DFT results

When orthorhombic Ti2B [#63] is calculated with r2SCAN, for the best-conducting or the mean polarisation (remark: above a zero of ε1 at 2.23 eV that is too damped to count), the energy ħω_pl of the lowest plasma resonance (highest-conductivity or mean polarisation) is 8.21 eV. When cubic Sr2TaTcO6 [#225] is calculated with r2SCAN, for the best-conducting or the mean polarisation, the energy ħω_pl of the lowest plasma resonance (highest-conductivity or mean polarisation) is 1.36 eV. When Cu3MgS8 [R-3] is calculated with r2SCAN, for the best-conducting or the mean polarisation, the energy ħω_pl of the lowest plasma resonance (highest-conductivity or mean polarisation) is 1.68 eV. We ran r2SCAN, for the best-conducting or the mean polarisation on cubic Nb6Mo2C7 [#212] (remark: above a zero of ε1 at 3.53 eV that is too damped to count) and found that its energy ħω_pl of the lowest plasma resonance (highest-conductivity or mean polarisation) is 23.53 eV.